Computed values

At the r²SCAN level, Sc2Si3YZr2 [Cmcm, no. 63] shows a root-mean-square Fermi velocity of 2.36 10⁵ m/s.

At the r2SCAN+rVV10 level, HSi [P21/m, no. 11] shows an energy of formation of 0.04 eV per atom.